Simulation summary

RPBE predicts that the O interstitial at the (2 -3 5)/(-1 0 -1) asymmetric GB (104°) of NiSi (MnP structure) (site ranked 141 of 156 from the most stable by a learned potential, 0.79 solute atoms per nm²) (remark: not checked against measurements; may depend on the cell's size) has a solute segregation energy with respect to its preferred site in bulk NiSi (negative = favourable) of -0.21 eV.